Calculated properties

At the BLYP level, MoGeSi [#107] (remark: doubtful: it includes the strain energy of another functional's geometry) shows a heat of formation of 0.10 eV per atom.
According to DFT (r2SCAN), Ta5NbN6 [P-62m] has a heat of formation of -1.37 eV per atom.
At the DFT-PBEsol level, TiMo2WGe8 [Pm] shows a heat of formation of -0.22 eV per atom.
At the PBE+D3 level, Ga5P2As3 [#160] (remark: doubtful: it includes the strain energy of another functional's geometry) shows a heat of formation of -0.39 eV per atom.
According to PET-MAD-S 1.6+D3(BJ) (machine-learned potential), In4TeSSe2 [#8] has a heat of formation of -0.62 eV per atom.
At the DFT-PBE level, YKOS [#25] shows a heat of formation of -2.10 eV per atom.
At the DFT (r2SCAN) level, SiGe2C2 [#8] (remark: doubtful: it includes the strain energy of another functional's geometry) shows a heat of formation of 0.77 eV per atom.
According to DFT (LDA), GeSiN2O [#4] (remark: doubtful: it includes the strain energy of another functional's geometry) has a heat of formation of -1.43 eV per atom.
At the PET-OMat-S (machine-learned potential) level, NbTa3C2 [#10] shows a heat of formation of -0.60 eV per atom.
According to DFT-PBE, In5P2As2Sb [#119] (remark: doubtful: it includes the strain energy of another functional's geometry) has a heat of formation of -0.18 eV per atom.
At the optB86b-vdW level, WGe2 [#139] shows a heat of formation of 0.05 eV per atom.
At the DFT-PBE level, NbCrSe4 [#31] (remark: doubtful: it includes the strain energy of another functional's geometry) shows a heat of formation of -0.67 eV per atom.
According to PBEsol+D3, an atomically thin sheet of skippenite (Bi2Se2Te) [#166] (1-layer) (remark: doubtful: it includes the strain energy of another functional's geometry) has a heat of formation of -0.20 eV per atom.
According to DFT-PBEsol, SiC3 [#9] (remark: doubtful: it includes the strain energy of another functional's geometry) has a heat of formation of 0.60 eV per atom.
According to optB88-vdW, a sheet of ZrSnS4 [P2/m] (1 layer) (remark: doubtful: it includes the strain energy of another functional's geometry) has a heat of formation of -1.06 eV per atom.
According to DFT (LDA), Sc5N4P [#87] (remark: doubtful: it includes the strain energy of another functional's geometry) has a heat of formation of -2.02 eV per atom.
According to DFT-PBE, Al5GaAsP5 [#8] has a heat of formation of -0.29 eV per atom.
At the PET-OMat-S (machine-learned potential) level, Ni3Cu2La [#191] shows a heat of formation of -0.26 eV per atom. Measurements on it find a formation enthalpy of -128.3 kJ/mol, or -0.2216 eV/atom (298 K).
At the DFT-PBEsol level, SnSi2Ge3 [#119] shows a heat of formation of 0.06 eV per atom.
According to MACE-MPA-0 (machine-learned potential), trigonal Y2O2S has a heat of formation of -3.29 eV per atom.
According to PET-OMat-S (machine-learned potential), IrCo3Ti4Sb4 [#215] has a heat of formation of -0.68 eV per atom.
According to WC, VNbTi2Ta4B8 [#12] (remark: doubtful: it includes the strain energy of another functional's geometry) has a heat of formation of -0.64 eV per atom.
According to DFT (LDA), Rh2SiGe [#26] (remark: doubtful: it includes the strain energy of another functional's geometry) has a heat of formation of -0.71 eV per atom.
According to DFT-PBE, TiZrO4 [#12] has a heat of formation of -3.25 eV per atom. When TiZrO4 (Pbcn) is measured, the formation enthalpy is -2024.1 kJ/mol (298 K).
At the DFT-PBEsol level, K2Sn2O3 [R-3m] shows a heat of formation of -1.48 eV per atom.
According to DFT (r2SCAN), LaAsO4 [I41/amd] (remark: doubtful: it includes the strain energy of another functional's geometry) has a heat of formation of -2.63 eV per atom. Experimentally, LaAsO4 (P21/c) has a formation enthalpy of -1556.9 kJ/mol (298 K).
At the DFT-PBEsol level, MoWSe2Te2 [#187] (remark: doubtful: it includes the strain energy of another functional's geometry) shows a heat of formation of -0.42 eV per atom.
According to DFT-PBE, AuW3 [#225] has a heat of formation of 0.55 eV per atom.
According to PBE+D3(BJ), In3Al5O12 [#1] (remark: doubtful: it includes the strain energy of another functional's geometry) has a heat of formation of -2.43 eV per atom.
According to DFT-PBEsol, Ti2ZrHf2N5 [#139] has a heat of formation of -1.92 eV per atom.
At the WC level, SnAgTeSe [#160] (remark: doubtful: it includes the strain energy of another functional's geometry) shows a heat of formation of -0.24 eV per atom.
According to r2SCAN+rVV10, NiRuMo [#12] (remark: doubtful: it includes the strain energy of another functional's geometry) has a heat of formation of 0.12 eV per atom.